Computed values

compound & symmetry & system & method & total spin moment m$_s$ of the cell [μ_B] & largest atomic spin magnetic moment [μ_B] \\
\hline
MgB$_2$TiO$_6$ & No. 148 & Cu$_\text{Mg}$, dopant: Cu, 25% & RPBE & 1 & 0.661 \\